Calculated properties

## interface between Au(111) and GeO₂(0001) (quartz type)
r²SCAN+rVV10 results
spacing: 2.98 Å

## P6/mmm YGa2(11-20) on Pnma SrCaSi(001)
r²SCAN+rVV10 results
remark: this method failed a lab check: work of separation
work of separation: 1.54 J/m²

## Fm3̄m ZrO₂(111) on a Fm3̄m LiCl(100) substrate
r²SCAN+rVV10 results
work of separation: 0.32 J/m²
shortest distance across: 1.99 Å
interface dipole: 0.11 eV

## Ti₀.₁Zr₀.₉O₂/GaN gate stack
r²SCAN with hybrid band edges results
remark: a learned potential made the glass
hole barrier: 1.106 eV

## P6/mmm FeSn(0001) on a P4̄2₁m BaTe₃(100) substrate
r²SCAN+rVV10 results
shortest distance across: 2.50 Å
interface dipole: 0.10 eV

## HfO₂ covered by Os₃Ni
r²SCAN with HSE06 band edges results
remark: a learned potential made the glass; doubtful
hole barrier: 3.519 eV

## Al₀.₂₅Ga₀.₇₅As₀.₈₁₂₅P₀.₁₈₇₅–In₀.₃₁₂₅Al₀.₂₅Ga₀.₄₃₇₅As heterointerface on a (001) GaAs substrate
HSE06 with spin–orbit coupling results
electron barrier from the first layer into the second: -0.299 eV
hole barrier from the first layer into the second: -0.187 eV
theoretical first layer's gap: 1.767 eV
theoretical second layer's gap: 1.281 eV

## I-42d CuAlTe2(001) on P-4m2 CdZnTe2(001) [zincblende (100)]
r²SCAN+rVV10 results
remark: not checked against measurements
valence offset (film less substrate): 0.52 eV
conduction offset (film less substrate): 0.96 eV

## HfSeS on WSeS
r²SCAN+rVV10 with HSE06 band edges results
electron barrier from the lower sheet into the upper: -0.725 eV

## interface between ScCu₂Ga and AlGaN₂(0001̄)
r²SCAN results
interface energy: -0.06 J/m²

## interface between CoAl(110) and Hf-terminated orthorhombic perovskite-type SrHfO₃(101)
r²SCAN+rVV10 with HSE06 band edges results
electron barrier: 2.89 eV

## Pnma TiSi(001)/Cc Ga₂Se₃(010) contact
r²SCAN+rVV10 with HSE06 band edges results
remark: this method failed a lab check: a barrier's change between two metals on one substrate
electron barrier: 0.68 eV
hole barrier: 1.38 eV

## P6₃/mmc ZrNi₃(101̄0)/I4̄2d MgSiAs₂(110) contact
r²SCAN+rVV10 with HSE06 band edges results
remark: this method failed a lab check: a barrier's change between two metals on one substrate
electron barrier: 0.74 eV
hole barrier: 1.02 eV

## P-4m2 InGaAs2(001) [zincblende (100)] on I-42d CdSnP2(100), fit 3
r²SCAN+rVV10 results
remark: not checked against measurements
valence offset (film less substrate): 0.33 eV
conduction offset (film less substrate): -0.27 eV

## ZrO₂ covered by crystalline ScZr, with 2 interfacial O atoms per nm²
r²SCAN results
remark: a learned potential made the glass; this method failed its lab check
effective work function: 3.299 eV

## P6₃/mmc Zr₂InN(0001)/Fm3̄m CeO₂(111) contact
r²SCAN+rVV10 with HSE06 band edges results
remark: this method failed a lab check: a barrier's change between two metals on one substrate
electron barrier: 0.71 eV
hole barrier: 2.77 eV

## R3̄m Bi(0001)/Pnma Sb₂S₃(100) contact
r²SCAN+rVV10 with HSE06 band edges results
remark: this method failed a lab check: a barrier's change between two metals on one substrate
electron barrier: 0.25 eV
hole barrier: 1.54 eV

## substitutional P on the Ge site at the NiGe(212)/Ge(001) interface, 1.55×10¹⁴ atoms/cm²
HSE06 results
remark: an idealized interface; the same calculation in r2SCAN failed its lab check
electron barrier: 0.59 eV
hole barrier: 0.15 eV

## interface between Hf(0001) and rock salt-type LiCl(001)
r²SCAN+rVV10 results
spacing: 1.97 Å

## P6₃/mmc Zn(0001) on a P3₁21 AlPO₄(0001) substrate
r²SCAN+rVV10 results
shortest distance across: 1.93 Å
interface dipole: -0.26 eV

## interface between Au(001) and δ-MoN-type MoN(101̄0)
r²SCAN+rVV10 results
work of separation: 1.95 J/m²
work of adhesion (at most twice the metal's surface energy): 1.95 J/m²
contact angle: 66 degrees
spacing: 1.87 Å

## Fm3̄m Li₂Te(110) on an I4̄2d CuInTe₂(110) substrate
r²SCAN+rVV10 results
work of separation: 0.80 J/m²
shortest distance across: 2.62 Å
interface dipole: -0.63 eV

## P4̄m2 InGaAs₂(100) [zincblende (110)] on an I4̄2d AgAlSe₂(101) substrate
r²SCAN+rVV10 results
work of separation: 0.54 J/m²
shortest distance across: 2.46 Å
interface dipole: -0.44 eV

## P63/mmc AuSn(0001) on Fm-3m MgS(100)
r²SCAN+rVV10 with HSE06 band edges results
remark: this method failed a lab check: a barrier's change between two metals on one substrate
electron barrier: 1.34 eV
hole barrier: 2.50 eV